{"compound": "LiLuS2", "space_group": "R-3m", "method": "SCAN", "remark": "doubtful: it includes the strain energy of another functional's geometry", "formation energy per atom [eV/atom]": -2.11}